Calculated properties

orthorhombic BaLu2O4 (Cmcm) / HSE06 / computed VBM–CBM gap 4.42 eV
orthorhombic YCoAl2 (Cmcm), constrained to the YPdAl2 lattice / r2SCAN / electron-phonon resistivity at 300 K 40.2 uOhm cm
orthorhombic RuPt3 (Pmmm), constrained to the RuIr3 lattice / PBEsol (remark: doubtful) / Fermi-surface average of v_F 3.682 10⁵ m/s
Ga5P2As2Sb (R3m), +1% biaxial strain in the (10-10) plane, other dimensions held / r2SCAN / total energy per atom referenced to zero strain 2.550 meV per atom / direction-averaged in-plane stress σ_ip (positive for tension) 1.709 GPa